Computed values

AgAlCo [P3m1]; PBEsol; transverse speed of sound in a polycrystal 2.477 km/s; elastic Debye temperature 342.1 K
AuInSr2 [Amm2]; PBEsol; transverse speed of sound in a polycrystal 1.393 km/s; elastic Debye temperature 147.4 K
Co2GaV [Pm-3m]; PET-OMat-S (machine-learned potential); transverse speed of sound in a polycrystal 3.301 km/s; elastic Debye temperature 476.8 K
CoNiTa4 [Cccm]; EAM (force field); transverse speed of sound in a polycrystal 1.831 km/s; elastic Debye temperature 245.7 K
AuBaSn [Pnma]; PBEsol; transverse speed of sound in a polycrystal 1.561 km/s; elastic Debye temperature 172.1 K
Ni3Al [Cmmm]; r2SCAN; transverse speed of sound in a polycrystal 3.066 km/s; elastic Debye temperature 460.8 K [experimental value: Ni3Al (Pm-3m): Debye temperature 360 K (X-ray diffraction)]
Fe7Ni3PdPt3 [P4mm]; PBEsol; transverse speed of sound in a polycrystal 2.943 km/s; elastic Debye temperature 423.2 K
Mn4Mo5Ta [P4/mmm]; PBEsol; transverse speed of sound in a polycrystal 2.459 km/s; elastic Debye temperature 344.7 K
As2Ga2ORb2 [C2/m]; PBEsol; transverse speed of sound in a polycrystal 2.152 km/s; elastic Debye temperature 245.9 K
Al3GaInSb5 [R3m], R3m order with 21% unlike pairs; PET-MAD-S 1.6 (machine-learned potential); transverse speed of sound in a polycrystal 2.292 km/s; elastic Debye temperature 243.4 K
Cu2GeS3TeZn [P1], P1 order with 42% unlike pairs; PET-OMat-S (machine-learned potential); transverse speed of sound in a polycrystal 2.456 km/s; elastic Debye temperature 295.7 K
MgN4Sc2Sn [Pmm2]; PBEsol; transverse speed of sound in a polycrystal 3.827 km/s; elastic Debye temperature 539.5 K
Pb4SSeTe2 [Imma], Imma order with 62% unlike pairs; GFN1-xTB (tight binding); transverse speed of sound in a polycrystal 2.286 km/s; elastic Debye temperature 251.4 K
CdGeK2SSe3 [Cmc2_1]; PET-OMat-S (machine-learned potential); transverse speed of sound in a polycrystal 1.619 km/s; elastic Debye temperature 176.3 K
AlBGaSb3 [Cm]; r2SCAN; transverse speed of sound in a polycrystal 2.887 km/s; elastic Debye temperature 324.9 K
AuNi5Pt4 [P4/mmm]; LDA (remark: doubtful); transverse speed of sound in a polycrystal 2.363 km/s; elastic Debye temperature 338.8 K
CdCu2S2Se2Si [C2]; PBEsol; transverse speed of sound in a polycrystal 2.363 km/s; elastic Debye temperature 290.0 K
AgPd [P2_1/m]; r2SCAN; transverse speed of sound in a polycrystal 1.918 km/s; elastic Debye temperature 255.1 K
Cd2HgSe4Zn [Imm2]; PET-OMat-S (machine-learned potential); transverse speed of sound in a polycrystal 1.703 km/s; elastic Debye temperature 186.2 K
AuPd3 [Cmmm]; PBEsol; transverse speed of sound in a polycrystal 1.859 km/s; elastic Debye temperature 252.6 K
FeMn3Pt4 [I4/mmm], on the lattice of Ni4Mn3Fe; PBEsol; transverse speed of sound in a polycrystal 3.041 km/s; elastic Debye temperature 450.6 K
anatase-type O2Sn [I4_1/amd]; r2SCAN; transverse speed of sound in a polycrystal 3.028 km/s; elastic Debye temperature 423.7 K [experimental value: O2Sn (rutile, P42/mnm): transverse speed of sound 3.84 km/s, Debye temperature 554.8 K (298 K, from elastic constants, Hill average of measured single-crystal constants)]
Co2Mg3Mn [P4/mmm], on the lattice of MnCo2Tl3; r2SCAN; transverse speed of sound in a polycrystal 2.807 km/s; elastic Debye temperature 349.9 K
AgGe2H6K [Pm]; PBEsol; transverse speed of sound in a polycrystal 1.169 km/s; elastic Debye temperature 151.1 K
Al3Co3Li3Nb2Ta [P1]; SevenNet-0 (machine-learned potential); transverse speed of sound in a polycrystal 2.099 km/s; elastic Debye temperature 296.3 K
Pt2NiGa [P4/mmm]; PBEsol; transverse speed of sound in a polycrystal 2.353 km/s; elastic Debye temperature 329.8 K
CsTl2TaSe4 [I-42m]; PBEsol (remark: doubtful); transverse speed of sound in a polycrystal 0.976 km/s; elastic Debye temperature 102.1 K
Ag2Au3CuIn4Sn2 [Amm2]; PET-MAD-S 1.6 (machine-learned potential); transverse speed of sound in a polycrystal 1.290 km/s; elastic Debye temperature 154.5 K
PdRu3Sc4 [I4_1/amd]; PET-MAD-S 1.6 (machine-learned potential); transverse speed of sound in a polycrystal 2.902 km/s; elastic Debye temperature 377.7 K
Al4As3InSb2 [I-4m2]; r2SCAN; transverse speed of sound in a polycrystal 2.884 km/s; elastic Debye temperature 320.1 K
As3CdCsMg3 [Pmm2]; r2SCAN; transverse speed of sound in a polycrystal 2.169 km/s; elastic Debye temperature 237.9 K
Co6Ge4Pt [P3m1]; PBEsol; transverse speed of sound in a polycrystal 2.108 km/s; elastic Debye temperature 304.2 K